{"formula": "alpha-CdO6P2", "xc": "r²SCAN + SOC", "spin splitting of the valence band [meV]": 0.00, "spin-splitting coefficient αVB [eV Å]": 0.00, "magnitude of the conduction-band spin splitting [meV]": 0.00, "spin-splitting strength α in the conduction band [eV Å]": 0.00}
{"formula": "CeSe6Tl3Y2", "sg": "C2/m", "xc": "r²SCAN+rVV10", "formation energy from the elements [eV atom⁻¹]": -1.59}
{"formula": "Br12S2Zr", "sg": "R-3m", "xc": "r²SCAN+rVV10", "formation energy from the elements [eV atom⁻¹]": -0.54}
{"formula": "C24H30N6O6S2", "sg": "P-1", "xc": "r²SCAN + SOC", "spin splitting of the valence band [meV]": 0.00, "spin-splitting coefficient αVB [eV Å]": 0.00, "magnitude of the conduction-band spin splitting [meV]": 0.00, "spin-splitting strength α in the conduction band [eV Å]": 0.00}
{"formula": "Ca8Pd6Sr", "sg": "R-3", "xc": "r2SCAN", "interband imaginary permittivity ε″ at 3 eV": 6.2, "interband imaginary permittivity ε″ at 5 eV": 4.2}
{"formula": "CoS3TlZr", "sg": "P2_1/m", "xc": "r2SCAN", "maximum sphere-projected spin moment [μB]": 1.75}
{"formula": "N2SiTi3", "sg": "P6_3/mmc", "xc": "r2SCAN", "colour parameter L*": 83, "a* (CIELAB colour)": 1, "CIE 1976 b* coordinate": 8, "chroma in the CIE L*a*b* colour space": 9}
{"formula": "Co3O12ScSr6", "sg": "P1", "xc": "r²SCAN+U", "volume per atom [Å3/atom]": 12.8}
{"formula": "C15H18N4O2", "sg": "P-1", "xc": "r²SCAN+rVV10", "Bader partial charge averaged over C sites [e]": 0.32, "Bader partial charge averaged over H sites [e]": 0.17, "Bader partial charge averaged over O sites [e]": -1.27, "Bader partial charge averaged over N sites [e]": -1.31}
{"formula": "Ge13Ir4Tm3", "sg": "Pm-3n", "xc": "r2SCAN", "N(EF) [per eV per atom]": 0.33}
{"formula": "In3La8Rh", "sg": "P6_3mc", "xc": "r2SCAN", "electron occupation of the 5s subshell per indium atom": 1.2, "occupied In 5s band centre relative to EF [eV]": -5.39, "electron occupation of the 5p subshell per indium atom": 2.2, "occupied In 5p band centre relative to EF [eV]": -1.38}
{"formula": "Ca2CuGeSi2", "sg": "Fmmm", "xc": "r2SCAN", "interband imaginary permittivity ε″ at 3 eV": 13, "interband imaginary permittivity ε″ at 5 eV": 7.0}
{"formula": "CuGaTi", "sg": "P-6m2", "xc": "r2SCAN", "N(EF) [per eV per atom]": 0.62}
{"formula": "Ba6IrPd", "sg": "C2/m", "xc": "r²SCAN+rVV10", "elastic stiffness constant C46 [GPa]": -1.0}
{"formula": "Cd2OSe", "sg": "Pnma", "xc": "r2SCAN", "N(EF) [per eV per atom]": 0.006}
{"formula": "AgAlPd2", "sg": "P4/mmm", "xc": "r2SCAN", "shear modulus [GPa]": 52.0, "E [GPa]": 139, "Poisson's ratio ν": 0.34, "ρ [g/cm³]": 9.59, "incompressibility K [GPa]": 147, "universal anisotropy index (5G_V/GR + KV/KR − 6)": 0.70}